Computed values

At the PBEsol level, tetragonal SnPb₄Se₃Te₂ in No. 107 ((001)-plane biaxial strain: -2%) shows a strain-induced change in total energy of 11.10 meV atom⁻¹ and a half-trace of the in-plane stress tensor (compression negative) of -3.061 GPa.
At the PET-OMat-S+D3(BJ) (machine-learned potential) level, trigonal Zn₃Hg₃S₄Se₂ in No. 156 (uniaxial strain ∥ [11-20]: +1.5%, transverse dimensions constant) shows a strain-induced change in total energy of 1.326 meV atom⁻¹ and a uniaxial normal stress (compression negative) of 1.183 GPa.
According to MACE-MPA-0 (machine-learned potential), tetragonal ZrCaLi₂As₄ in No. 99 ((110)-plane biaxial strain: +0.75%) has a strain-induced change in total energy of 0.812 meV atom⁻¹ and a half-trace of the in-plane stress tensor (compression negative) of 0.888 GPa.
According to PET-OMat-S (machine-learned potential), orthorhombic Rh₅Ta₃ in No. 65 ((010)-plane biaxial strain: +1.2%) has a strain-induced change in total energy of 4.031 meV atom⁻¹ and a half-trace of the in-plane stress tensor (compression negative) of 3.420 GPa.